| Crystal | Space group | System | Functional | Remark | Result |
|---|---|---|---|---|---|
| tetragonal Ag2AlBO4 | I-4 | - | r2SCAN+rVV10 | doubtful | hole eff. mass (directional harmonic avg.) 3.346 m_e |
| In3Al2P5 | C2 | - | r2SCAN | - | hole eff. mass (directional harmonic avg.) 0.275 m_e |
| rhombohedral Br2Cd | R-3m | - | r2SCAN+D3(BJ) | doubtful | hole eff. mass (directional harmonic avg.) 1.261 m_e |
| monoclinic GaN6ScY4 | C2/m | - | BEEF-vdW | - | hole eff. mass (directional harmonic avg.) 0.425 m_e |
| monoclinic CaClO | C2/m | - | r2SCAN+D3(BJ)-ATM | doubtful | hole eff. mass (directional harmonic avg.) 2.446 m_e |
| monoclinic Mo2SeTe3 | P2/m | 2D slab, 2L | r2SCAN+rVV10 | - | hole eff. mass (directional harmonic avg.) 0.636 m_e |
| triclinic AlAs8Ga3Sr6 | P1 | - | r2SCAN | - | hole eff. mass (directional harmonic avg.) 0.283 m_e; mixing enthalpy with respect to C2/c Sr3Ga2As4 and C2/c Sr3Al2As4 0.274 meV per atom |
| orthorhombic BaF6MgPb | Cmcm | - | PBEsol | - | hole eff. mass (directional harmonic avg.) 1.974 m_e |
| monoclinic As4CaIn2Sr2 | C2/m | - | MS1 | - | hole eff. mass (directional harmonic avg.) 0.251 m_e |
| HgZnS2 | Pna21 | - | r2SCAN | - | hole eff. mass (directional harmonic avg.) 0.310 m_e |
| orthorhombic MgN6 | Fddd | - | r2SCAN | doubtful | hole eff. mass (directional harmonic avg.) 3.294 m_e |
| rhombohedral Ag3O3P | R3c | - | PBEsol | - | hole eff. mass (directional harmonic avg.) 0.609 m_e |
| monoclinic MgS2SeTeZn3 | Pm | - | PBEsol | - | hole eff. mass (directional harmonic avg.) 0.307 m_e; Hill-averaged shear modulus G_H 23.37 GPa; Young's modulus (Voigt–Reuss–Hill average) 62.03 GPa; maximum zone-centre vibrational frequency of the computational cell 347.5 cm⁻¹; mixing enthalpy with respect to Pm MgZn3S2Te2 and Pm MgZn3S2Se2 -12.34 meV per atom; Poisson's ratio (Voigt–Reuss–Hill average) 0.327 |
| monoclinic Bi4GeSnTe8 | P2/m | - | rVV10 | - | hole eff. mass (directional harmonic avg.) 0.102 m_e; Hill-averaged shear modulus G_H 21.14 GPa; Young's modulus (Voigt–Reuss–Hill average) 52.74 GPa; Poisson's ratio (Voigt–Reuss–Hill average) 0.247 |
| Hf3S5Te | P31m | sheet, 4 layers | mBEEF | - | hole eff. mass (directional harmonic avg.) 0.287 m_e |
| rhombohedral GaLuO3 | R-3c | - | MVS | - | hole eff. mass (directional harmonic avg.) 1.435 m_e |
| triclinic Hf4S2Se10TiZr | P1 | - | r2SCAN+D3(BJ) | - | hole eff. mass (directional harmonic avg.) 0.264 m_e; mixing enthalpy with respect to Cm Hf2TiSSe5 and Cm Hf2ZrSSe5 1.889 meV per atom |
| FeWO4Cl | P4/nmm | sheet, 2 layers | r2SCAN | not the ground state; doubtful | hole eff. mass (directional harmonic avg.) 3.103 m_e |
| 2H-Te2W | - | 2D slab, 4L | rev-vdW-DF2 | doubtful | hole eff. mass (directional harmonic avg.) 0.419 m_e |
| monoclinic HfS6SnTi | Cm | 2D slab, 3L | r2SCAN+D3(BJ) | - | hole eff. mass (directional harmonic avg.) 0.481 m_e |
| triclinic AsBiO5Pb | P-1 | - | HSE06 | - | hole eff. mass (directional harmonic avg.) 1.211 m_e |
| triclinic As7PZn4 | P1 | - | HSE06 | - | hole eff. mass (directional harmonic avg.) 0.458 m_e; median of the optical transition energies 4.638 eV |
| monoclinic NiC4N2H8O4 | C2/m | 2D slab, 2L | r2SCAN+rVV10 | - | hole eff. mass (directional harmonic avg.) 1.023 m_e; largest atomic spin magnetic moment 1.674 μB |
| monoclinic Na2Pb2S3 | C2/m | - | LDA | doubtful | hole eff. mass (directional harmonic avg.) 0.402 m_e |
| monoclinic Al2Se5 | Cc | - | rev-vdW-DF2 | - | hole eff. mass (directional harmonic avg.) 1.256 m_e |
| triclinic H2K2SSe | P-1 | - | r2SCAN | - | hole eff. mass (directional harmonic avg.) 1.033 m_e; median of the optical transition energies 8.335 eV |
| monoclinic GeO3Sn | P2_1/c | - | r2SCAN | - | hole eff. mass (directional harmonic avg.) 1.294 m_e |
| monoclinic Al4O12Sc3Y | Pm | - | r2SCAN | - | hole eff. mass (directional harmonic avg.) 1.117 m_e; Hill-averaged shear modulus G_H 127.8 GPa; Young's modulus (Voigt–Reuss–Hill average) 322.2 GPa; mixing enthalpy with respect to Pnma ScAlO3 and Pnma YAlO3 13.20 meV per atom; Poisson's ratio (Voigt–Reuss–Hill average) 0.260; longitudinal wave speed c_L in a polycrystal 9.297 km/s |
| CsLiTeBr4Cl2 | C2 | - | PBEsol | doubtful | hole eff. mass (directional harmonic avg.) 5.490 m_e |
| In2Te5(II) | C2/c | 2D slab, 3L | vdW-DF-cx | - | hole eff. mass (directional harmonic avg.) 0.476 m_e |
| monoclinic Br2Cl2H2LiRb | C2 | - | PBEsol+D3 | - | hole eff. mass (directional harmonic avg.) 1.380 m_e; Hill-averaged shear modulus G_H 5.51 GPa; Young's modulus (Voigt–Reuss–Hill average) 14.75 GPa; maximum zone-centre vibrational frequency of the computational cell 1283 cm⁻¹; mixing enthalpy with respect to I222 RbLiH2Cl4 and I222 RbLiH2Br4 1.510 meV per atom; Poisson's ratio (Voigt–Reuss–Hill average) 0.338 |
| monoclinic Ba3Bi8O20Sr5 | Pm | - | PBEsol | - | hole eff. mass (directional harmonic avg.) 1.514 m_e; mixing enthalpy with respect to Pnma Sr2Bi2O5 and Pnma Ba2Bi2O5 4.632 meV per atom |